{"formula": "β-trisilicon tetranitride", "sg": "P63/m", "xc": "PET-OMat-S+D3(BJ) (machine-learned potential)", "energy relative to the P31c structure [meV/atom]": 0.82}